Simulation summary

We ran PBEsol + non-self-consistent spin-orbit coupling on rescaled r2SCAN geometries on a free-standing 2.14 nm thick (001) film of Ru2Al3 (I4/mmm) (15 atomic layers, both faces Al-terminated and cut 1.26 Å above the next Ru layer, 300 K, current along [110]) (remark: not checked against measurements) and found that its ballistic electrical conductance per unit width with a rigid -0.2 eV shift of the Fermi level is 16.3 G₀/nm, its ballistic electrical conductance per unit width with a rigid -0.1 eV shift of the Fermi level is 14.7 G₀/nm, its ballistic electrical conductance per unit width with a rigid +0.1 eV shift of the Fermi level is 12.6 G₀/nm and its ballistic electrical conductance per unit width with a rigid +0.2 eV shift of the Fermi level is 11.6 G₀/nm.
We ran r2SCAN on rescaled PBEsol geometries on a free-standing 1.13 nm thick (111) film of Pt (No. 225) (5 atomic planes, ordered array of 7.5 N adatoms per nm² on the upper surface, at 300 K, current flow in the [1-21] direction) (remark: not checked against measurements) and found that its ballistic electrical conductance per unit width with a rigid -0.2 eV shift of the Fermi level is 18.8 G₀/nm, its ballistic electrical conductance per unit width with a rigid -0.1 eV shift of the Fermi level is 19.5 G₀/nm, its ballistic electrical conductance per unit width with a rigid +0.1 eV shift of the Fermi level is 16.2 G₀/nm and its ballistic electrical conductance per unit width with a rigid +0.2 eV shift of the Fermi level is 14.5 G₀/nm.